formula & symmetry & system & method & remark & result \\
\hline
ordered Hf$_{0.5}$Zr$_{0.5}$O$_2$ & Pc, no. 7 & vacancy-La pair (V$_\text{O}$–La$_\text{Zr}$), polar orthorhombic phase, Hf and Zr in alternate (001) planes, charge 0, spin 1/2, on the O site with 1 Hf and 2 Zr at a mean 2.11 Å, about C1 symmetry, nucleus: Hf with 6 O at 2.04 to 2.20 Å, with the most spin & r²SCAN on HSE06 geometries & - & spin-up minus spin-down electron count in the atom's Voronoi cell 0.254 electrons \\
HfO2 & Pca21 & La on Hf's site next to interstitial H, charge -1, spin 1/2, about C1 symmetry, nucleus: La with 8 O at 2.26 to 3.02 Å and 1 H at 2.34 Å, part of the defect, 2.34 Å from the atom with the most spin & DD-PBE0 on HSE06 geometries & this charge is never the stable one; the electron may be partly the host's own & spin-up minus spin-down electron count in the atom's Voronoi cell 0.007 electrons \\
4H-carborundum & P6$_3$mc, no. 186 & Ga-C pair (Ga$_\text{Si}$–C$_\text{Si}$), 4H polytype, charge 0, spin 1/2, on the hexagonal site of Si and the quasi-cubic site of Si, about Cs symmetry, nucleus: C with 4 Si at 1.89 Å, 6.3 Å from the atom with the most spin, mean of 2 alike & r²SCAN on HSE06 geometries & - & spin-up minus spin-down electron count in the atom's Voronoi cell 0.029 electrons \\
diamond-cubic germanium & - & Cr substitutional (Cr$_\text{Ge}$), at the measured lattice, charge -1, spin 3/2, about C3v symmetry, nucleus: Cr with 4 Ge at 2.45 to 2.46 Å, part of the defect and with the most spin & DFT-HSE06 & may be spin-contaminated; sensitive to the k-mesh & spin-up minus spin-down electron count in the atom's Voronoi cell 3.725 electrons; integrated s spin density inside the atomic PAW sphere 0.046 electrons; integrated p spin density inside the atomic PAW sphere 0.009 electrons; d contribution to the site's PAW-sphere spin magnetisation 3.424 electrons \\